Within SCAN, Sc₃Ag₂ (P3̄m1) (remark: doubtful: it includes the strain energy of another functional's geometry) is found to have a heat of formation of -0.18 eV per atom.
Within PBEsol, LiLaAg2 (R-3m) is found to have a heat of formation of -0.21 eV per atom.